{"compound": "Be4BPS4", "space_group": "R3m", "method": "r2SCAN", "shear modulus [GPa]": 83, "Young's modulus [GPa]": 198}
{"compound": "La3AgSnS7", "space_group": "P6_3", "system": "(10-12) surface", "method": "r2SCAN", "surface energy [J/m2]": 0.7}
{"compound": "Y(AsF6)(BF4)2", "space_group": "P2_1/m", "method": "r2SCAN", "volume [Å³/atom]": 12}
{"compound": "Ca7Cd4Sb4Te5", "space_group": "R-3m", "method": "r2SCAN+rVV10", "magnetic moment [μB/atom]": 0.0}
{"compound": "CaScS2", "space_group": "R-3m", "method": "r2SCAN", "surface energy of the lowest termination of the easiest face [J/m²]": 0.60, "work function of the lowest termination of the easiest face [eV]": 2.27}
{"compound": "CaTh4(AsO4)6", "space_group": "I-4m2", "method": "r2SCAN", "bulk modulus [GPa]": 123}
{"compound": "Pd13Te3", "space_group": "Fd-3m", "method": "r2SCAN", "shear modulus [GPa]": 25, "Young's modulus [GPa]": 71}
{"compound": "chalcopyrite BeSiN2", "experiment": "BeSiN2 (wurtzite, P63mc): density = 3.12 g/cm³ (pycnometric)", "method": "HSE06", "calculated least direct gap [eV]": 4.88, "density [g/cm³]": 3.27}
{"compound": "ilmenite-type LiNbO3", "space_group": "R-3", "system": "(0001) surface", "experiment": "LiNbO3 (R3c): electron affinity = 1.5 eV", "method": "HSE06, as a correction to r2SCAN", "electron affinity by HSE06 [eV]": 2.13, "ionisation energy by HSE06 at the most stable face [eV]": 7.74}
{"compound": "CeSn3O8", "space_group": "P2/c", "method": "r2SCAN", "magnetic moment [μB/atom]": 0.0}
{"compound": "ZnGaO(BO3)", "space_group": "Pnma", "system": "(001) surface", "method": "r2SCAN", "surface energy [J/m2]": 1.0}
{"compound": "ScAlSe3", "space_group": "Pnma", "method": "r2SCAN", "formation energy [eV/atom]": -1.5}
{"compound": "Zr4CN", "space_group": "I4_1md", "system": "(101) surface", "method": "r2SCAN", "surface energy [J/m2]": 2.0}
{"compound": "Ru3Zn", "space_group": "C2/m", "method": "r2SCAN", "volume [Å³/atom]": 14}
{"compound": "Ni12Zn3Si", "space_group": "Im-3m", "method": "r2SCAN", "largest atomic moment [μB]": 0.45, "magnetisation [T]": 0.32, "size of the spin polarisation at Fermi level [%]": 62, "lead of parallel spins over the best other order [meV per magnetic atom]": 24}
{"compound": "GeSiS4", "space_group": "I-4", "method": "an optimally tuned hybrid (PBE-based, with a spin-orbit correction)", "calculated excess of the least direct gap over the band gap, by the optimally tuned hybrid [eV]": 0.23}